Relaxed structures from a DFT study of these cases:
- N on O's site with added F near the interface of amorphous Al2O3 on amorphous InGaZnO4
- N on O's site near the interface of amorphous Al2O3 on amorphous InGaZnO4

They can include metastable forms and reference structures, such as a clean host or a free molecule. Learned potentials proposed many of the starting structures, and made any amorphous part.

A periodic cell (Al52FGa20In20NO157Zn20, charge +2, net moment 2 μB), relaxed in r2SCAN:
271
Lattice="11 0 0 0 11 0 0 0 25.6374" pbc="T T T"
Ga 8.291 3.666 0.256
O 7.551 9.461 0.268
O 0.265 9.899 0.271
In 2.518 3.868 0.46
Zn 3.545 0.503 0.65
Zn 6.866 0.219 0.694
O 5.694 7.161 0.7
Ga 5.741 5.258 0.975
O 8.946 5.279 0.97
In 10.916 6.119 1.077
In 3.527 7.479 1.096
O 1.365 7.687 1.143
In 9.393 9.074 1.084
O 5.879 3.164 1.189
O 3.866 5.26 1.419
O 3.11 2.18 1.63
O 9.003 2.605 1.604
O 3.321 9.788 1.562
Zn 10.909 2.845 1.68
O 0.355 0.93 1.759
Zn 1.452 9.614 1.877
O 0.83 4.463 2.165
O 5.764 0.267 2.362
O 9.654 7.46 2.492
Ga 5.778 2.083 2.624
O 8.77 10.436 2.667
O 6.338 5.428 2.82
Zn 8.442 5.721 2.797
Ga 10.357 0.235 3.142
O 4.199 7.668 3.071
Zn 4.416 4.705 3.284
Ga 2.827 1.968 3.409
In 4.293 9.873 3.424
Zn 8.755 2.773 3.492
O 0.435 9.685 3.567
O 1.113 6.72 3.818
O 4.574 2.774 3.912
Ga 10.742 7.922 3.938
O 7.051 2.017 4
Ga 1.152 4.847 3.957
In 6.057 7.243 3.973
O 2.934 0.328 4.141
O 9.242 4.516 4.118
O 1.559 2.905 4.289
O 9.941 1.453 4.411
In 7.471 10.88 4.447
O 3.031 5.1 4.547
Zn 2.931 7.095 4.56
O 5.996 9.313 4.553
O 7.834 6.89 4.963
Zn 1.659 10.174 5.106
O 3.1 8.905 5.214
Ga 5.739 2.335 5.534
Zn 10.929 2.608 5.591
O 4.907 6.783 5.699
O 10.461 7.901 5.713
O 0.546 4.628 5.808
In 8.256 5.01 5.831
O 8.832 10.146 5.849
O 6.386 0.719 6.13
In 2.547 3.761 6.153
O 6.506 3.926 6.199
O 4.111 2.345 6.585
Zn 0.067 6.29 6.623
In 8.567 8.186 6.565
In 4.696 8.692 6.554
Zn 5.218 5.306 6.795
O 0.916 10.452 6.865
O 1.337 2.238 7.035
O 9.579 2.347 7.174
In 9.887 0.148 7.326
Zn 2.694 0.774 7.329
O 9.168 6.063 7.387
O 1.488 7.207 7.54
O 6.722 8.755 7.518
O 4.069 10.411 7.706
O 3.638 4.669 7.783
Ga 0.895 8.88 7.922
In 6.209 10.909 8.062
Ga 4.301 2.888 8.415
N 6.422 5.642 8.407
O 10.058 8.902 8.422
O 4.221 7.82 8.535
In 8.004 2.501 8.598
Zn 2.803 6.378 8.639
O 8.235 0.273 8.7
O 5.967 1.999 8.727
In 0.209 2.864 8.709
O 7.039 4.763 9.03
O 3.061 1.671 9.188
O 10.826 0.858 9.345
Zn 9.191 5.6 9.317
In 6.241 7.817 9.387
O 1.877 9.559 9.37
Ga 3.715 9.393 9.48
O 9.463 3.704 9.607
O 1.504 3.91 9.909
O 5.551 9.877 9.886
Zn 1.605 0.33 9.987
Ga 9.756 8.102 10.092
O 4.53 3.571 10.22
O 8.08 7.23 10.198
O 10.642 6.529 10.297
O 2.671 6.325 10.555
In 9.239 0.293 10.653
O 7.823 1.887 10.774
Zn 5.884 2.177 10.764
Ga 2.74 2.844 10.819
O 5.341 6.552 10.857
Ga 4.087 5.223 10.952
O 9.742 9.428 11.371
O 1.991 1.353 11.545
In 0.999 5.411 11.464
O 3.537 9.302 11.573
In 9.113 3.139 11.791
Zn 5.282 10.387 11.873
Zn 7.545 6.553 12.099
O 3.119 4.211 12.234
Ga 4.619 7.624 12.232
O 5.254 1.223 12.27
O 10.936 3.767 12.286
O 8.005 4.737 12.45
O 6.091 8.707 12.362
O 10.054 1.083 12.516
Ga 0.87 1.262 12.96
F 5.704 6.241 13.218
Ga 9.881 8.953 13.185
Ga 2.397 9.158 13.157
O 0.632 8.302 13.304
O 3.296 7.453 13.44
O 8.403 7.821 13.413
O 0.807 5.635 13.604
Ga 6.07 1.814 13.797
O 7.901 2.253 13.823
O 1.573 10.767 13.773
Zn 4.079 4.373 13.894
O 5.857 3.668 13.958
Al 0.1 4.088 14.089
Al 7.673 4.141 14.097
Ga 6.858 8.692 14.053
O 0.946 2.511 14.262
O 6.613 10.489 14.294
Al 0.735 7.054 14.576
O 9.62 10.015 14.66
O 9.453 4.007 14.835
In 9.291 1.073 14.868
O 3.207 9.339 15.005
O 7.446 5.612 15.127
Al 3.674 7.62 15.322
O 4.12 5.799 15.366
O 5.776 7.757 15.37
O 5.42 1.506 15.536
Al 2.011 10.512 15.531
O 10.295 7.324 15.555
O 3.155 3.5 15.662
O 2.005 6.894 15.734
Al 6.318 0.039 15.923
Al 5.82 5.878 15.852
Al 1.39 2.56 16.028
O 0.743 4.327 15.982
Al 8.743 6.546 15.952
Al 2.455 5.161 16.082
O 2.281 1.069 16.241
Al 9.916 9.042 16.187
O 0.593 9.724 16.325
O 7.98 0.373 16.425
O 10.534 1.978 16.417
Al 4.655 2.862 16.434
O 8.241 8.278 16.351
Al 9.795 3.669 16.659
O 5.743 4.231 16.759
O 5.603 9.813 16.922
Al 6.593 8.278 17.025
O 8.081 2.959 17.245
O 8.988 5.277 17.204
O 3.941 7.744 17.304
O 6.642 6.456 17.458
Al 7.284 4.513 17.598
O 2.804 10.273 17.703
O 2.536 5.269 17.841
Al 7.949 1.333 17.892
O 4.279 2.078 17.946
Al 4.218 9.364 17.887
O 1.564 2.651 18.002
Al 1.075 9.674 18.033
Al 2.667 1.129 18.114
Al 2.74 6.939 18.349
O 10.181 9.181 18.41
O 10.367 3.595 18.471
O 1.397 8.045 18.575
O 6.496 0.669 18.659
Al 10.934 1.876 18.675
Al 1.188 4.367 18.657
O 0.898 0.272 18.805
O 9.37 0.949 18.838
O 6.827 8.572 18.786
O 0.17 5.825 18.894
Al 9.495 5.13 19.205
Al 7.252 6.851 19.215
O 7.505 4.83 19.34
Al 10.732 7.518 19.269
O 8.994 6.919 19.374
Al 5.114 1.616 19.476
Al 9.503 10.362 19.613
O 4.587 9.4 19.662
Al 6.406 10.051 19.812
O 3.358 0.964 19.879
O 3.483 6.787 19.948
O 1.921 4.277 20.343
O 0.5 1.965 20.44
O 5.984 6.459 20.409
O 5.999 2.88 20.457
O 8.026 10.264 20.511
Al 1.008 0.234 20.7
Al 6.184 4.684 20.791
Al 4.866 7.826 20.766
O 5.584 0.428 20.887
O 9.808 4.745 20.925
O 2.119 9.806 20.853
Al 3.786 10.557 20.938
O 0.142 7.54 21
O 10.493 10.359 21.034
Al 2.977 5.523 21.069
Al 1.336 3.04 21.485
O 6.215 8.862 21.493
O 4.4 4.628 21.665
Al 6.603 1.723 21.805
Al 0.069 5.832 21.806
Al 1.699 8.211 21.777
O 3.628 8.23 22.04
Al 7.635 9.666 22.13
O 8.28 2.35 22.213
O 1.831 6.302 22.16
O 7.228 4.871 22.296
Al 8.914 4.192 22.369
O 1.006 0.504 22.514
O 2.712 2.485 22.52
O 0.43 3.979 22.635
Al 10.638 10.251 22.842
O 3.883 10.956 22.757
Al 4.157 3.41 22.93
O 7.032 0.14 23.032
O 9.087 9.088 22.973
O 5.618 2.428 23.13
O 9.8 5.957 23.085
Al 2.473 0.868 23.305
O 0.804 8.894 23.284
Al 6.606 5.758 23.695
O 5.047 6.438 23.69
Al 4.146 7.897 23.664
Al 5.371 10.819 23.724
Al 8.668 1.657 23.822
Al 9.278 7.474 23.753
O 10.006 0.517 24.173
O 9.316 3.51 24.182
O 7.589 7.164 24.215
Al 0.091 3.908 24.324
O 5.354 9.123 24.276
O 4.066 3.489 24.708
O 2.822 8.008 24.791
O 2.127 0.535 24.962
Al 5.711 2.617 25.019
Al 1.038 8.403 25.018
O 6.678 4.568 25.064
O 5.19 0.796 25.215
O 7.495 1.927 25.153
O 1.02 5.125 25.185
O 10.266 7.673 25.218
Al 6.543 8.201 25.216
O 0.577 2.573 25.384
Al 0.422 0.727 25.515

A periodic cell (Al52FGa20In20NO157Zn20, charge +2, net moment 2 μB), relaxed in r2SCAN:
271
Lattice="11 0 0 0 11 0 0 0 25.6374" pbc="T T T"
Ga 8.265 3.655 0.273
O 7.55 9.465 0.268
O 0.248 9.896 0.263
In 2.523 3.903 0.463
Zn 3.509 0.505 0.609
O 5.634 7.172 0.615
Zn 6.879 0.233 0.708
O 8.973 5.268 0.924
Ga 5.725 5.282 0.953
In 10.926 6.119 1.081
In 3.515 7.482 1.101
O 1.36 7.7 1.139
In 9.39 9.065 1.096
O 5.91 3.147 1.194
O 3.876 5.265 1.443
O 3.009 2.162 1.532
O 3.34 9.787 1.524
O 8.98 2.615 1.639
O 0.326 0.928 1.739
Zn 10.901 2.851 1.671
Zn 1.464 9.646 1.862
O 0.831 4.469 2.168
O 5.862 0.271 2.421
O 9.659 7.454 2.505
Ga 5.806 2.097 2.672
O 6.41 5.514 2.723
O 8.768 10.432 2.678
Zn 8.452 5.697 2.752
Ga 10.353 0.242 3.138
O 4.222 7.697 3.071
Ga 2.828 1.975 3.328
Zn 4.506 4.668 3.343
In 4.321 9.891 3.39
Zn 8.804 2.814 3.542
O 0.431 9.686 3.546
O 4.499 2.746 3.797
O 1.145 6.729 3.818
Ga 10.77 7.92 3.938
O 2.896 0.311 4.022
Ga 1.195 4.851 3.963
In 6.054 7.205 4.008
O 7.067 2.097 4.071
O 9.253 4.58 4.128
O 1.594 2.912 4.27
O 9.977 1.466 4.41
In 7.489 10.872 4.447
O 3.062 5.141 4.537
Zn 2.956 7.14 4.582
O 6.01 9.304 4.558
O 7.801 6.896 5.064
Zn 1.669 10.204 5.057
F 5.843 4.537 5.198
O 3.117 8.961 5.236
Zn 0.051 2.57 5.599
Ga 6.062 2.421 5.711
O 4.853 6.915 5.747
O 10.552 7.919 5.732
O 0.632 4.608 5.829
O 8.88 10.13 5.849
In 8.255 5.012 5.868
O 6.417 0.637 6.138
In 2.705 3.756 6.094
In 4.804 8.828 6.488
O 4.378 2.506 6.58
Zn 0.153 6.276 6.596
In 8.629 8.176 6.574
O 7.336 3.391 6.745
Zn 5.136 5.47 6.872
O 1.004 10.441 6.866
O 1.562 2.243 7.017
O 9.892 2.204 7.226
In 9.973 0.081 7.342
Zn 2.699 0.711 7.381
O 9.251 6.125 7.382
O 1.549 7.148 7.635
O 6.785 8.783 7.562
O 4.149 10.442 7.72
O 3.673 4.677 7.862
Ga 0.986 8.849 7.886
In 6.34 10.903 8.1
Ga 4.391 2.852 8.432
N 6.467 5.679 8.386
O 10.164 8.93 8.428
In 8.113 2.522 8.466
O 4.317 7.815 8.643
O 8.345 0.29 8.726
In 0.366 2.832 8.692
Zn 2.899 6.364 8.732
O 6.018 1.918 8.789
O 6.976 4.83 9.123
O 3.102 1.659 9.209
Zn 9.373 5.647 9.252
O 1.966 9.55 9.335
In 6.305 7.818 9.417
Ga 3.804 9.47 9.404
O 10.946 0.875 9.454
O 9.555 3.749 9.515
O 1.597 3.975 9.919
O 5.599 9.886 9.951
Zn 1.664 0.25 10.096
O 8.179 7.268 10.144
Ga 9.861 8.147 10.092
O 4.593 3.496 10.264
O 10.755 6.574 10.358
In 9.316 0.362 10.687
Zn 5.973 2.056 10.738
O 2.974 6.407 10.732
O 7.917 1.946 10.758
Ga 2.782 2.811 10.802
Ga 4.287 5.089 11.09
O 5.569 6.381 11.216
O 9.778 9.465 11.377
In 1.143 5.439 11.501
O 2.02 1.358 11.595
In 9.157 3.294 11.647
O 3.441 9.381 11.591
Ga 4.287 7.659 11.94
Zn 7.589 6.592 11.959
Zn 5.291 10.353 11.99
O 3.104 4.166 12.241
O 5.249 1.216 12.263
O 10.948 3.844 12.271
O 7.99 4.795 12.409
O 5.888 8.562 12.369
O 10.056 1.13 12.609
Ga 0.883 1.287 13.002
Ga 9.852 8.942 13.174
Ga 2.362 9.191 13.216
O 8.338 7.832 13.328
O 0.615 8.3 13.307
O 3.291 7.444 13.434
O 0.905 5.63 13.635
Ga 6 1.946 13.751
O 5.781 3.802 13.806
O 1.535 10.783 13.833
O 7.819 2.317 13.861
Zn 3.905 4.241 13.969
Al 7.664 4.176 14.04
Ga 6.763 8.624 13.992
Al 0.096 4.119 14.077
O 1.018 2.593 14.237
O 6.537 10.421 14.205
Al 0.734 7.061 14.583
O 9.57 9.988 14.644
In 9.234 1.058 14.787
O 9.435 4.098 14.795
O 7.353 5.646 15.041
O 3.178 9.332 15.012
O 4.088 5.772 15.326
Al 3.671 7.607 15.292
O 5.712 7.701 15.318
O 5.366 1.522 15.469
O 10.252 7.298 15.504
Al 1.989 10.497 15.593
O 3.124 3.495 15.697
Al 6.258 0.019 15.819
O 1.992 6.913 15.756
Al 5.766 5.833 15.885
Al 8.7 6.508 15.893
Al 1.33 2.558 16.027
O 0.709 4.337 16.004
Al 2.405 5.172 16.094
Al 9.87 9.014 16.155
O 7.909 0.363 16.346
O 2.24 1.078 16.251
O 10.484 1.992 16.303
O 8.197 8.236 16.314
O 0.543 9.697 16.327
Al 4.611 2.823 16.459
Al 9.748 3.659 16.626
O 5.72 4.185 16.737
O 5.563 9.798 16.854
Al 6.55 8.259 16.99
O 8.046 2.922 17.215
O 8.915 5.253 17.156
O 3.94 7.726 17.296
O 6.586 6.43 17.441
Al 7.255 4.463 17.602
O 2.757 10.245 17.653
Al 7.907 1.286 17.84
O 2.515 5.263 17.847
Al 4.194 9.359 17.86
O 4.24 2.04 17.954
O 1.507 2.641 18.002
Al 1.022 9.646 18.04
Al 2.612 1.11 18.125
Al 2.729 6.936 18.347
O 10.304 3.571 18.448
O 10.151 9.154 18.418
O 6.463 0.638 18.637
Al 1.147 4.363 18.644
O 1.369 8.02 18.569
Al 10.891 1.872 18.709
O 6.795 8.56 18.744
O 0.873 0.264 18.794
O 9.342 0.912 18.78
O 0.113 5.804 18.85
Al 9.451 5.106 19.21
Al 7.213 6.838 19.192
O 7.479 4.798 19.328
Al 10.696 7.49 19.263
O 8.952 6.894 19.36
Al 5.086 1.578 19.482
O 4.554 9.383 19.633
Al 9.469 10.344 19.605
Al 6.375 10.024 19.8
O 3.313 0.929 19.878
O 3.456 6.774 19.949
O 1.875 4.275 20.333
O 0.462 1.956 20.444
O 5.976 2.85 20.447
O 5.95 6.432 20.378
O 7.995 10.254 20.495
Al 0.985 0.219 20.694
Al 6.149 4.66 20.788
Al 4.841 7.802 20.759
O 2.078 9.781 20.828
O 5.55 0.398 20.871
O 9.789 4.726 20.922
Al 3.753 10.515 20.941
O 0.119 7.507 20.987
O 10.463 10.355 21.02
Al 2.951 5.505 21.065
O 6.202 8.834 21.447
Al 1.308 3.034 21.486
O 4.371 4.593 21.637
Al 6.584 1.693 21.804
Al 0.053 5.811 21.816
Al 1.671 8.197 21.77
O 3.609 8.26 22.021
Al 7.605 9.65 22.118
O 8.258 2.339 22.2
O 1.82 6.3 22.159
O 7.199 4.862 22.282
Al 8.881 4.188 22.367
O 0.984 0.494 22.492
O 2.688 2.481 22.512
O 0.422 3.99 22.635
Al 10.609 10.244 22.834
O 3.857 10.954 22.75
Al 4.142 3.396 22.928
O 6.995 0.124 23.003
O 9.061 9.078 22.957
O 5.596 2.402 23.126
O 9.773 5.951 23.078
Al 2.446 0.863 23.29
O 0.776 8.886 23.269
O 5.022 6.434 23.59
Al 4.13 7.899 23.649
Al 6.581 5.761 23.681
Al 5.347 10.831 23.722
Al 8.674 1.679 23.816
Al 9.26 7.469 23.754
O 9.986 0.508 24.151
O 9.292 3.51 24.16
O 7.565 7.168 24.201
O 5.348 9.128 24.24
Al 0.067 3.912 24.326
O 4.064 3.498 24.701
O 2.806 8.002 24.774
O 2.087 0.515 24.933
Al 5.702 2.616 25.028
O 6.657 4.572 25.05
Al 1.026 8.405 25.011
O 7.494 1.922 25.143
O 5.185 0.791 25.224
O 1.016 5.123 25.177
O 10.255 7.669 25.212
Al 6.535 8.226 25.198
O 0.521 2.565 25.367
Al 0.393 0.727 25.505

A periodic cell (Al52FGa20In20NO157Zn20, charge +1, net moment 1 μB), relaxed in r2SCAN:
271
Lattice="11 0 0 0 11 0 0 0 25.6374" pbc="T T T"
Ga 8.281 3.671 0.277
O 7.555 9.459 0.258
O 0.267 9.897 0.268
In 2.517 3.862 0.465
Zn 6.858 0.216 0.669
Zn 3.576 0.481 0.664
O 5.684 7.15 0.678
Ga 5.736 5.251 0.978
O 8.928 5.283 0.998
In 10.904 6.114 1.084
In 3.516 7.462 1.099
O 1.356 7.679 1.136
In 9.393 9.073 1.094
O 5.882 3.158 1.178
O 3.863 5.249 1.417
O 3.309 9.753 1.544
O 3.105 2.171 1.618
O 8.997 2.603 1.612
Zn 10.9 2.838 1.698
O 0.349 0.926 1.762
Zn 1.447 9.604 1.883
O 0.822 4.458 2.159
O 5.656 0.259 2.253
O 9.663 7.457 2.493
Ga 5.745 2.051 2.598
O 8.768 10.427 2.666
O 6.329 5.416 2.814
Zn 8.445 5.719 2.846
O 4.203 7.649 3.064
Ga 10.353 0.231 3.151
Zn 4.439 4.688 3.3
Ga 2.811 1.953 3.397
In 4.288 9.851 3.409
Zn 8.711 2.759 3.505
O 0.433 9.682 3.565
O 1.128 6.715 3.802
O 4.562 2.744 3.897
Ga 10.756 7.913 3.938
O 7.027 1.927 3.954
Ga 1.157 4.839 3.951
In 6.052 7.224 3.988
O 2.915 0.304 4.105
O 9.208 4.484 4.154
O 1.536 2.884 4.27
O 9.921 1.448 4.411
O 3.024 5.069 4.524
O 6.013 9.307 4.502
In 7.499 10.851 4.487
Zn 2.949 7.069 4.572
O 7.848 6.874 4.94
Zn 1.663 10.162 5.116
O 3.112 8.898 5.195
Ga 5.719 2.285 5.521
Zn 10.896 2.623 5.595
O 4.88 6.746 5.686
O 10.475 7.898 5.706
O 0.551 4.623 5.79
In 8.218 5.001 5.877
O 8.869 10.135 5.866
O 6.378 0.682 6.132
In 2.546 3.735 6.137
O 6.487 3.875 6.105
O 4.092 2.302 6.571
Zn 0.066 6.277 6.624
In 8.585 8.169 6.575
In 4.697 8.666 6.551
Zn 5.272 5.297 6.864
O 0.919 10.442 6.87
O 1.322 2.222 7.021
O 9.565 2.362 7.178
Zn 2.691 0.755 7.331
In 9.885 0.166 7.351
O 9.194 6.08 7.375
O 1.486 7.201 7.528
O 6.721 8.762 7.476
O 4.068 10.386 7.699
O 3.605 4.632 7.762
Ga 0.893 8.87 7.929
In 6.219 10.885 8.082
N 6.458 5.677 8.348
Ga 4.291 2.876 8.402
O 10.058 8.896 8.432
O 4.203 7.777 8.505
In 7.957 2.609 8.59
Zn 2.793 6.337 8.612
O 8.23 0.309 8.706
O 5.934 1.969 8.73
In 0.216 2.846 8.708
O 7.245 4.764 8.937
O 3.047 1.659 9.182
O 10.842 0.837 9.348
Zn 9.105 5.586 9.338
In 6.26 7.653 9.298
O 1.89 9.535 9.373
Ga 3.732 9.349 9.453
O 9.523 3.676 9.643
O 1.51 3.892 9.915
O 5.552 9.811 9.87
Zn 1.621 0.306 9.991
Ga 9.758 8.098 10.107
O 4.519 3.57 10.214
O 10.612 6.501 10.29
O 8.082 7.287 10.281
O 2.643 6.313 10.534
In 9.225 0.31 10.64
O 7.811 1.907 10.785
Zn 5.878 2.184 10.756
Ga 2.746 2.832 10.816
Ga 4.063 5.224 10.943
O 5.314 6.544 10.892
In 0.976 5.393 11.442
O 9.782 9.451 11.37
O 2.002 1.341 11.55
O 3.534 9.296 11.579
In 9.126 3.156 11.767
Zn 5.284 10.388 11.809
Zn 7.567 6.568 12.113
O 3.12 4.206 12.241
Ga 4.634 7.638 12.238
O 5.262 1.215 12.268
O 10.96 3.736 12.302
O 6.083 8.738 12.393
O 10.048 1.082 12.523
O 8.043 4.75 12.477
Ga 0.865 1.268 12.952
Ga 9.893 8.975 13.177
Ga 2.407 9.161 13.152
F 5.762 6.275 13.259
O 0.642 8.31 13.312
O 8.419 7.844 13.441
O 3.311 7.455 13.451
O 0.794 5.634 13.599
Ga 6.083 1.799 13.794
O 7.906 2.254 13.847
O 1.576 10.772 13.771
Zn 4.101 4.382 13.879
O 5.868 3.664 13.959
Al 0.11 4.08 14.092
Al 7.689 4.133 14.105
Ga 6.865 8.713 14.058
O 0.938 2.493 14.284
O 6.651 10.512 14.318
Al 0.744 7.053 14.569
O 9.644 10.028 14.665
In 9.308 1.083 14.87
O 9.469 3.995 14.853
O 3.21 9.344 15.017
O 7.469 5.602 15.148
Al 3.679 7.624 15.319
O 4.132 5.801 15.366
O 5.795 7.768 15.386
O 5.434 1.512 15.545
Al 2.01 10.519 15.52
O 10.314 7.328 15.564
O 3.164 3.5 15.667
O 2.014 6.89 15.732
Al 5.835 5.888 15.841
Al 6.341 0.054 15.942
Al 1.405 2.561 16.038
O 0.758 4.327 15.99
Al 8.761 6.554 15.957
Al 2.47 5.16 16.082
Al 9.933 9.047 16.178
O 2.291 1.066 16.251
O 0.605 9.731 16.336
O 8.005 0.383 16.443
Al 4.67 2.87 16.433
O 8.264 8.283 16.371
O 10.549 1.978 16.454
Al 9.81 3.674 16.668
O 5.752 4.241 16.761
O 5.619 9.821 16.932
Al 6.61 8.284 17.029
O 9.009 5.288 17.215
O 8.094 2.973 17.258
O 3.947 7.748 17.305
O 6.656 6.461 17.463
Al 7.295 4.531 17.593
O 2.818 10.28 17.729
O 2.546 5.273 17.844
Al 7.964 1.347 17.903
O 4.293 2.087 17.948
Al 4.23 9.367 17.886
O 1.582 2.657 18.01
Al 1.088 9.682 18.043
Al 2.681 1.134 18.119
Al 2.748 6.944 18.348
O 10.197 9.19 18.431
O 10.384 3.606 18.479
O 1.407 8.05 18.578
O 6.507 0.677 18.66
Al 10.944 1.88 18.664
Al 1.196 4.373 18.659
O 0.903 0.279 18.811
O 6.834 8.576 18.792
O 9.377 0.963 18.858
O 0.182 5.836 18.902
Al 9.506 5.14 19.204
Al 7.261 6.855 19.219
O 7.513 4.839 19.341
Al 10.741 7.528 19.273
O 9.003 6.927 19.381
Al 5.126 1.623 19.477
Al 9.512 10.372 19.622
O 4.595 9.404 19.665
Al 6.413 10.057 19.813
O 3.368 0.976 19.883
O 3.49 6.791 19.949
O 1.923 4.283 20.348
O 0.506 1.972 20.44
O 5.991 6.464 20.411
O 6.018 2.884 20.455
O 8.032 10.266 20.513
Al 1.01 0.245 20.706
Al 6.195 4.688 20.79
Al 4.872 7.83 20.77
O 5.591 0.433 20.884
O 9.816 4.753 20.924
O 2.121 9.814 20.852
Al 3.788 10.564 20.932
O 0.149 7.549 21.005
O 10.496 10.372 21.046
Al 2.982 5.527 21.067
Al 1.337 3.045 21.489
O 6.22 8.866 21.497
O 4.405 4.627 21.651
Al 6.615 1.726 21.809
Al 0.073 5.84 21.805
Al 1.704 8.22 21.781
O 3.63 8.235 22.04
Al 7.64 9.67 22.132
O 8.294 2.354 22.219
O 1.835 6.304 22.16
O 7.238 4.875 22.294
Al 8.926 4.202 22.373
O 1.015 0.512 22.519
O 2.715 2.492 22.522
O 0.424 3.977 22.64
O 3.883 10.959 22.747
Al 4.162 3.419 22.927
Al 10.644 10.261 22.852
O 7.027 0.139 23.024
O 9.091 9.093 22.975
O 5.628 2.449 23.12
O 9.8 5.965 23.08
Al 2.482 0.875 23.314
O 0.808 8.899 23.287
Al 6.608 5.756 23.693
O 5.047 6.43 23.66
Al 4.144 7.887 23.664
Al 5.369 10.809 23.709
Al 8.688 1.68 23.834
Al 9.276 7.479 23.755
O 10.014 0.525 24.176
O 9.318 3.52 24.194
O 7.586 7.166 24.209
Al 0.095 3.903 24.332
O 5.351 9.118 24.273
O 4.066 3.497 24.702
O 2.817 7.988 24.785
O 2.141 0.534 24.97
Al 5.712 2.62 25.008
Al 1.037 8.398 25.022
O 7.498 1.927 25.149
O 6.679 4.569 25.06
O 5.184 0.804 25.177
O 1.016 5.126 25.187
O 10.26 7.672 25.217
Al 6.542 8.2 25.216
O 0.58 2.57 25.389
Al 0.436 0.724 25.526
